DFT results

NaSrVF6 [P312], neutral vanadium self-interstitial, supercell size: 27 atoms
functional: r2SCAN+D3(BJ)-ATM
theoretical widest band gap in the vicinity of the Fermi level: 1.825 eV
theoretical HOMO-LUMO energy gap ΔEHL: 0.000 eV

CoNi2Ga [P4/mmm]
functional: DFT-LDA
magnetization M: 0.43 Bohr magnetons per atom

Ag3Zn6Ga2BO12 [I222]
functional: GAM
remark: doubtful: it includes the strain energy of another functional's geometry
ΔEf: -1.18 eV/atom

TaPd2Cu [P4/mmm], (110) surface, 4.0 Å film
functional: DFT (PBEsol)
WF: 4.62 eV